DFT results

| Crystal | Theory | Lattice constant a [angstrom] | measured |
|---|---|---|---|
| B1 MgS | r²SCAN0 | 5.189 | a = 5.19 Å (cF8) |